Simulation summary

compound & case & functional & remark & result \\
\hline
O monovacancy close to the am-SiO$_2$/beta-Ga$_2$O$_3$($\bar{2}$01) heterointerface & 1.0 Å into the β-Ga2O3 from interface 1, total charge +2, reaction: H in the O vacancy + H on a nearby anion → the vacancy + H2 & HISS + transition-state theory with a kT/h prefactor & one path at one site in one model; not checked against measurements & common logarithm of the forward rate coefficient in s⁻¹, with zero-point correction, at 125 °C -19.1; common logarithm of the forward rate coefficient in s⁻¹, with zero-point correction, at 400 °C -5.8; log10 of the ZPE-corrected reverse rate constant in s⁻¹ at 125 °C 11.0; log10 of the ZPE-corrected reverse rate constant in s⁻¹ at 400 °C 12.0 \\
regular Hf-O bond near the interface of HfO$_2$ on Si(001) & 1.7 Å into the amorphous HfO2 from interface 1, the upper (001) face of Si against HfO2, total charge 0, reaction: among the atoms of Hf-O + HF, a step that breaks Si-O, O-Hf, O-H and Hf-F and forms Si-F, O-H and O-Hf & RPBE + transition-state theory with a kT/h prefactor & one path at one site in one model; a more direct path may be much lower; an end point may not be fully relaxed; not checked against measurements & common logarithm of the forward rate coefficient in s⁻¹, with zero-point correction, at 125 °C -15.3; common logarithm of the forward rate coefficient in s⁻¹, with zero-point correction, at 400 °C -3.6; log10 of the ZPE-corrected reverse rate constant in s⁻¹ at 125 °C 2.6; log10 of the ZPE-corrected reverse rate constant in s⁻¹ at 400 °C 7.1 \\
regular Si-Ge bond near the interface of SiO2 on Ge(001) & 0.2 Å into the amorphous SiO2 from interface 2, total charge 0, reaction: Si-Ge + H2O → Si-OH + H-Ge & RPBE + transition-state theory with a kT/h prefactor & one path at one site in one model; not checked against measurements & common logarithm of the forward rate coefficient in s⁻¹, with zero-point correction, at 125 °C 2.8; common logarithm of the forward rate coefficient in s⁻¹, with zero-point correction, at 400 °C 7.1; log10 of the ZPE-corrected reverse rate constant in s⁻¹ at 125 °C 2.9; log10 of the ZPE-corrected reverse rate constant in s⁻¹ at 400 °C 7.2 \\
regular Al-O bond near the interface of Al$_2$O$_3$-covered GaN(0001) & 1.1 Å into the amorphous Al2O3 from interface 2, the N face, (000-1), of GaN against Al2O3, total charge 0, reaction: among the atoms of Al-O + HF, a step that breaks Al-O and O-H and forms Al-O and O-H & r²SCAN+rVV10 + transition-state theory with a kT/h prefactor & one path at one site in one model; a more direct path may be much lower; more than one step, with one saddle converged; not checked against measurements & common logarithm of the forward rate coefficient in s⁻¹, with zero-point correction, at 125 °C -16.0; common logarithm of the forward rate coefficient in s⁻¹, with zero-point correction, at 400 °C -3.9; log10 of the ZPE-corrected reverse rate constant in s⁻¹ at 125 °C -11.2; log10 of the ZPE-corrected reverse rate constant in s⁻¹ at 400 °C -1.1 \\
regular In–O bond near the Al$_2$O$_3$/cation-terminated In$_{0.5}$Ga$_{0.5}$As(001) interface & 0.5 Å into the amorphous Al2O3 from interface 1, the upper cation-terminated (001) face of In0.5Ga0.5As against Al2O3, total charge 0, reaction: In-O + H2O → In-OH + H-O & HISS + transition-state theory with a kT/h prefactor & one path at one site in one model; not checked against measurements & common logarithm of the forward rate coefficient in s⁻¹, with zero-point correction, at 125 °C 7.0; common logarithm of the forward rate coefficient in s⁻¹, with zero-point correction, at 400 °C 9.7 \\
dangling bond of O3≡Ge• type near the Ge(001)/GeO$_2$ interface & 3.7 Å into the amorphous GeO2 from interface 2, total charge 0, reaction: Ge• + HF → Ge-F + H & HSE06 + transition-state theory with a kT/h prefactor & one path at one site in one model; the path isn't fully converged; not checked against measurements & common logarithm of the forward rate coefficient in s⁻¹, with zero-point correction, at 125 °C -8.1; common logarithm of the forward rate coefficient in s⁻¹, with zero-point correction, at 400 °C 0.7; log10 of the ZPE-corrected reverse rate constant in s⁻¹ at 125 °C 4.6; log10 of the ZPE-corrected reverse rate constant in s⁻¹ at 400 °C 8.2 \\
dangling bond of O3≡Si• type near the SiO$_2$/Si$_{0.5}$Ge$_{0.5}$(001) interface (Si$_{0.5}$Ge$_{0.5}$ strained to Si) & 3.6 Å into the amorphous SiO2 from interface 2, total charge 0, reaction: Si-F + H2O → Si-OH + HF & r²SCAN + transition-state theory with a kT/h prefactor & one path at one site in one model; not checked against measurements & common logarithm of the forward rate coefficient in s⁻¹, with zero-point correction, at 125 °C -1.3; common logarithm of the forward rate coefficient in s⁻¹, with zero-point correction, at 400 °C 4.7 \\
an O vacancy near the interface of nitrided SiO2 on the polar faces of 4H-SiC & 2.1 Å into the amorphous SiO2 from interface 1, the Si face, (0001), of 4H-SiC against nitrided SiO2, total charge +1, reaction: Si-H-Si → Si-Si + H on a nearby anion & HSE06 + transition-state theory with a kT/h prefactor & one path at one site in one model; not checked against measurements & common logarithm of the forward rate coefficient in s⁻¹, with zero-point correction, at 125 °C -20.0; common logarithm of the forward rate coefficient in s⁻¹, with zero-point correction, at 400 °C -6.3; log10 of the ZPE-corrected reverse rate constant in s⁻¹ at 125 °C -1.1; log10 of the ZPE-corrected reverse rate constant in s⁻¹ at 400 °C 4.8 \\
intact Hf–O bond close to the HfO$_2$/InP(001) interface with In termination & 3.0 Å into the amorphous HfO2 from interface 1, the upper cation-terminated (001) face of InP against HfO2, total charge 0, reaction: Hf-O + H2 → Hf-H + H-O & r²SCAN+rVV10 + transition-state theory with a kT/h prefactor & one path at one site in one model; the bonds that change differ from those named; not checked against measurements & common logarithm of the forward rate coefficient in s⁻¹, with zero-point correction, at 125 °C 6.6; common logarithm of the forward rate coefficient in s⁻¹, with zero-point correction, at 400 °C 9.4; log10 of the ZPE-corrected reverse rate constant in s⁻¹ at 125 °C 9.2; log10 of the ZPE-corrected reverse rate constant in s⁻¹ at 400 °C 10.9 \\
an N vacancy near the interface of Si3N4 on the polar faces of Al0.25Ga0.75N & 5.3 Å into the amorphous Si3N4 from interface 2, the N face, (000-1), of Al0.25Ga0.75N against Si3N4, total charge +2, reaction: H in the N vacancy → the vacancy + H on a nearby anion & HISS + transition-state theory with a kT/h prefactor & one path at one site in one model; a route with other bond changes is lower; not checked against measurements & common logarithm of the forward rate coefficient in s⁻¹, with zero-point correction, at 125 °C -9.5; common logarithm of the forward rate coefficient in s⁻¹, with zero-point correction, at 400 °C -0.1 \\
an O vacancy near the interface of HfO2/SiO2 on Si(001) (model 2) & 2.6 Å into the amorphous SiO2 from interface 1, the upper (001) face of Si against SiO2, total charge 0, reaction: Si-Si + H2O → Si-OH + H-Si & HSE06 + transition-state theory with a kT/h prefactor & one path at one site in one model; may include a change elsewhere in the stack; not checked against measurements & common logarithm of the forward rate coefficient in s⁻¹, with zero-point correction, at 125 °C 1.5; common logarithm of the forward rate coefficient in s⁻¹, with zero-point correction, at 400 °C 6.4; log10 of the ZPE-corrected reverse rate constant in s⁻¹ at 125 °C -30.6; log10 of the ZPE-corrected reverse rate constant in s⁻¹ at 400 °C -12.6 \\
N dangling bond (two Si back-bonds) near the interface of nitrided SiO$_2$ on Si$_{0.75}$Ge$_{0.25}$(110) under strain to the Si lattice & 0.3 Å into the amorphous SiO2 from interface 2, total charge 0, reaction: N-H → bare N + H on a nearby anion & HSE06 + transition-state theory with a kT/h prefactor & one path at one site in one model; not checked against measurements & common logarithm of the forward rate coefficient in s⁻¹, with zero-point correction, at 125 °C -15.2; common logarithm of the forward rate coefficient in s⁻¹, with zero-point correction, at 400 °C -3.5 \\
regular In-O bond near the interface of Al2O3 on In-terminated InP(001) & 0.5 Å into the amorphous Al2O3 from interface 1, the upper cation-terminated (001) face of InP against Al2O3, total charge 0, reaction: In-O + H2 → In-H + H-O & r²SCAN+rVV10 + transition-state theory with a kT/h prefactor & one path at one site in one model; the bonds that change differ from those named; may include a change elsewhere in the stack; not checked against measurements & common logarithm of the forward rate coefficient in s⁻¹, with zero-point correction, at 125 °C 10.0; common logarithm of the forward rate coefficient in s⁻¹, with zero-point correction, at 400 °C 11.4 \\
N dangling bond (backed by three Ga) near the interface of HfO$_2$ on GaN(0001) & 1.1 Å into the GaN from interface 2, the N face, (000-1), of GaN against HfO2, total charge +1, reaction: N-H + H on an anion → bare N + H2 & HSE06 + transition-state theory with a kT/h prefactor & one path at one site in one model; the bonds that change differ from those named; may include a change elsewhere in the stack; more than one step, with one saddle converged; a lower spin state wasn't relaxed; not checked against measurements & common logarithm of the forward rate coefficient in s⁻¹, with zero-point correction, at 125 °C -55.3; common logarithm of the forward rate coefficient in s⁻¹, with zero-point correction, at 400 °C -27.2 \\
a Si dangling bond (backed by three O) near the interface of SiO2 on Si(001) (model 2) & 2.6 Å into the amorphous SiO2 from interface 1, total charge 0, reaction: Si-F + H2O → Si-OH + HF & r²SCAN+rVV10 + transition-state theory with a kT/h prefactor & one path at one site in one model; not checked against measurements & common logarithm of the forward rate coefficient in s⁻¹, with zero-point correction, at 125 °C -4.7; common logarithm of the forward rate coefficient in s⁻¹, with zero-point correction, at 400 °C 2.7; log10 of the ZPE-corrected reverse rate constant in s⁻¹ at 125 °C 4.0; log10 of the ZPE-corrected reverse rate constant in s⁻¹ at 400 °C 7.8 \\
an As dangling bond (backed by two Ga and one Al) near the interface of Al2O3 on As-terminated GaAs(001) & 1.0 Å into the GaAs from interface 2, the lower As-terminated (001) face of GaAs against Al2O3, total charge 0, reaction: As• + NH3 → As-NH2 + H & HSE06 + transition-state theory with a kT/h prefactor & one path at one site in one model; the released atom ends up bonded, not free; not checked against measurements & common logarithm of the forward rate coefficient in s⁻¹, with zero-point correction, at 125 °C -3.2; common logarithm of the forward rate coefficient in s⁻¹, with zero-point correction, at 400 °C 3.6; log10 of the ZPE-corrected reverse rate constant in s⁻¹ at 125 °C -5.9; log10 of the ZPE-corrected reverse rate constant in s⁻¹ at 400 °C 2.0 \\
an O vacancy near the interface of amorphous Al2O3 on ZnO(11-20) & 5.5 Å into the ZnO from interface 1, total charge 0, reaction: the O vacancy + H2 → 2 H on its cations & HSE06 + transition-state theory with a kT/h prefactor & one path at one site in one model; not checked against measurements & common logarithm of the forward rate coefficient in s⁻¹, with zero-point correction, at 125 °C 8.3; common logarithm of the forward rate coefficient in s⁻¹, with zero-point correction, at 400 °C 10.4; log10 of the ZPE-corrected reverse rate constant in s⁻¹ at 125 °C -6.6; log10 of the ZPE-corrected reverse rate constant in s⁻¹ at 400 °C 1.6 \\
O vacancy near the interface of m-HfO$_2$(001) on a-SiO$_2$ & 5.9 Å into the monoclinic HfO2 from interface 2, total charge +1, reaction: H in the O vacancy → the vacancy + H on a nearby anion & HISS + transition-state theory with a kT/h prefactor & one path at one site in one model; not checked against measurements & common logarithm of the forward rate coefficient in s⁻¹, with zero-point correction, at 125 °C -30.9; common logarithm of the forward rate coefficient in s⁻¹, with zero-point correction, at 400 °C -12.8 \\
a regular Hf-O bond near the interface of HfO2 on Ge(001) & 1.8 Å into the amorphous HfO2 from interface 1, the upper (001) face of Ge against HfO2, total charge 0, reaction: among the atoms of Hf-O + HF, a step that breaks O-Hf, O-Hf, O-Hf, O-Hf, Hf-O and O-H and forms O-Hf and O-H & r²SCAN+rVV10 + transition-state theory with a kT/h prefactor & one path at one site in one model; a more direct path may be much lower; not checked against measurements & common logarithm of the forward rate coefficient in s⁻¹, with zero-point correction, at 125 °C -10.4; common logarithm of the forward rate coefficient in s⁻¹, with zero-point correction, at 400 °C -0.6; log10 of the ZPE-corrected reverse rate constant in s⁻¹ at 125 °C -17.7; log10 of the ZPE-corrected reverse rate constant in s⁻¹ at 400 °C -5.0 \\
an In dangling bond (backed by two As and one O) near the interface of HfO2 on In-terminated InAs(001) & 0.3 Å into the InAs from interface 1, the upper cation-terminated (001) face of InAs against HfO2, total charge 0, reaction: among the atoms of In• + HF, a step that breaks As-In and F-H and forms As-H & r²SCAN+rVV10 + transition-state theory with a kT/h prefactor & one path at one site in one model; a more direct path may be much lower; not checked against measurements & common logarithm of the forward rate coefficient in s⁻¹, with zero-point correction, at 125 °C 9.5; common logarithm of the forward rate coefficient in s⁻¹, with zero-point correction, at 400 °C 11.1; log10 of the ZPE-corrected reverse rate constant in s⁻¹ at 125 °C 4.0; log10 of the ZPE-corrected reverse rate constant in s⁻¹ at 400 °C 7.9 \\
an O vacancy near the interface of amorphous Al2O3 on monolayer WSe2 & 1.7 Å into the amorphous Al2O3 from interface 1, total charge +2, reaction: H in the O vacancy + H on a nearby anion → the vacancy + H2 & HSE06+D3(BJ) + transition-state theory with a kT/h prefactor & one path at one site in one model; may include a change elsewhere in the stack; a higher saddle may be missing; more than one step, with one saddle converged; the reactants have a lower arrangement; not checked against measurements & common logarithm of the forward rate coefficient in s⁻¹, with zero-point correction, at 125 °C -1.6; common logarithm of the forward rate coefficient in s⁻¹, with zero-point correction, at 400 °C 4.6 \\
a Si dangling bond (backed by three Si) near the interface of Al2O3 on Si(001) & 0.9 Å into the Si from interface 1, the upper (001) face of Si against Al2O3, total charge 0, reaction: Si-H → bare Si + H on a nearby anion & RPBE + transition-state theory with a kT/h prefactor & one path at one site in one model; the same calculation in HSE06 missed its lab check & common logarithm of the forward rate coefficient in s⁻¹, with zero-point correction, at 125 °C 6.7; common logarithm of the forward rate coefficient in s⁻¹, with zero-point correction, at 400 °C 9.5; log10 of the ZPE-corrected reverse rate constant in s⁻¹ at 125 °C 8.4; log10 of the ZPE-corrected reverse rate constant in s⁻¹ at 400 °C 10.5 \\
intact Si–N bond near the interface between Si$_3$N$_4$ and Si(001) & 1.8 Å into the amorphous Si3N4 from interface 1, total charge 0, reaction: among the atoms of Si-N + H2, a step that breaks H-H and forms Si-H, Si-H and N-H & r²SCAN + transition-state theory with a kT/h prefactor & one path at one site in one model; a more direct path may be much lower; not checked against measurements & common logarithm of the forward rate coefficient in s⁻¹, with zero-point correction, at 125 °C -7.7; common logarithm of the forward rate coefficient in s⁻¹, with zero-point correction, at 400 °C 1.0; log10 of the ZPE-corrected reverse rate constant in s⁻¹ at 125 °C 8.5; log10 of the ZPE-corrected reverse rate constant in s⁻¹ at 400 °C 10.6 \\
regular Si-O bond in the near-interface region of SiO$_2$ on the polar surfaces of Al$_{0.25}$Ga$_{0.75}$N & 1.4 Å into the amorphous SiO2 from interface 2, the N face, (000-1), of Al0.25Ga0.75N against SiO2, total charge 0, reaction: Si-O + H2 → Si-H + H-O & HISS + transition-state theory with a kT/h prefactor & one path at one site in one model; the bonds that change differ from those named; the reactants have a lower arrangement; not checked against measurements & common logarithm of the forward rate coefficient in s⁻¹, with zero-point correction, at 125 °C -25.9; common logarithm of the forward rate coefficient in s⁻¹, with zero-point correction, at 400 °C -9.8 \\